DFT results

Formula	Space group	Case	Theory	Result	observed
tetragonal BaMg6Ag2	P4/mmm, No. 123	In_{Mg} center (site 2 of 3), 4.17% In	PBEsol	density of states N(E) averaged over approximately E_F ± 0.4 eV 0.495 states/eV per atom	-
monoclinic LaTi2Zn9	C2/m, No. 12	-	optPBE-vdW	density of states N(E) averaged over approximately E_F ± 0.4 eV 0.583 states/eV per atom; near-E_F spin polarization -11.93 %; largest on-site spin moment 0.848 Bohr magnetons	-
rhombohedral CaYB2O6	R-3, No. 148	Al_{B} center, 1 in 8	r2SCAN	density of states N(E) averaged over approximately E_F ± 0.4 eV 0.524 states/eV per atom	-
ScSnTe	P4/nmm	-	r2SCAN	density of states N(E) averaged over approximately E_F ± 0.4 eV 0.443 states/eV per atom	-
YMn2Si2	I4/mmm	-	HSE06	density of states N(E) averaged over approximately E_F ± 0.4 eV 0.263 states/eV per atom; near-E_F spin polarization -27.39 %; largest on-site spin moment 4.062 Bohr magnetons	ordered moment 2.4 μB (for Mn)
TaNb3As2P2	C2	Se substituting for P, 25% Se	SCAN	density of states N(E) averaged over approximately E_F ± 0.4 eV 0.296 states/eV per atom	-
monoclinic Hf2Zr2Zn2In5	Pm, No. 6	-	PBEsol	density of states N(E) averaged over approximately E_F ± 0.4 eV 0.455 states/eV per atom; G_VRH 58.88 GPa; VRH Young's modulus 148.2 GPa; enthalpy of mixing ΔH_mix from the P2/m end members Zr4Zn2In5 and Hf4Zn2In5 -0.103 meV per atom; ν_H 0.258; polycrystalline longitudinal elastic wave velocity v_l 4.395 km s⁻¹	-
cubic MnCo2Sn	Fm-3m, No. 225	Cr_{Sn} center, 1 in 8	PBEsol	density of states N(E) averaged over approximately E_F ± 0.4 eV 0.498 states/eV per atom; near-E_F spin polarization 56.56 %; net spin magnetisation per cell 42 Bohr magnetons; largest on-site spin moment 3.313 Bohr magnetons	-
orthorhombic CaPtSb	Pnma, No. 62	-	HSEsol	density of states N(E) averaged over approximately E_F ± 0.4 eV 0.309 states/eV per atom	-
tetragonal NbRu5NiAl5	I-4m2, No. 119	V_{Al}^0 center (site 3 of 3), 24-atom cell	HSE06	density of states N(E) averaged over approximately E_F ± 0.4 eV 0.406 states/eV per atom	-
monoclinic Pd3PtGe2	C2/c, No. 15	-	mBEEF	density of states N(E) averaged over approximately E_F ± 0.4 eV 0.199 states/eV per atom	-
triclinic Y3PtGa3	P-1, No. 2	-	r2SCAN+SOC	density of states N(E) averaged over approximately E_F ± 0.4 eV 0.581 states/eV per atom	-
tetragonal SrPb2SnO	P4/mmm, No. 123	-	r2SCAN+rVV10	density of states N(E) averaged over approximately E_F ± 0.4 eV 0.236 states/eV per atom	-
TaWMo4Al2	R-3m	-	AM05	density of states N(E) averaged over approximately E_F ± 0.4 eV 0.947 states/eV per atom	-
rhombohedral Sc4RhNi2Zn	R-3m, No. 166	Ag_{Rh} center, 1 in 4	LDA	density of states N(E) averaged over approximately E_F ± 0.4 eV 0.739 states/eV per atom	-
tetragonal GdCoC	P42/mmc, No. 131	B_{C} center, 1 in 8	r2SCAN	density of states N(E) averaged over approximately E_F ± 0.4 eV 0.456 states/eV per atom; near-E_F spin polarization -24.13 %; net spin magnetisation per cell 64.9 Bohr magnetons; largest on-site spin moment 6.961 Bohr magnetons	-